DFT results

Formula; Space group; Case; Theory; C–C distance for the most elongated neighbor pair under 22% compressive strain [Å]; C–C distance for the most elongated neighbor pair under 22.8% compressive strain [Å]; C–C distance for the most elongated neighbor pair under 24% compressive strain [Å]; C–C distance for the most elongated neighbor pair under 24.5% compressive strain [Å]; C–C distance for the most elongated neighbor pair under 25% compressive strain [Å]; C–C distance for the most elongated neighbor pair under 26% compressive strain [Å]
C; Fd3̄m; under [110] uniaxial compressive stress; r2SCAN; 1.525; 1.527; 1.534; 1.537; 1.547; 1.599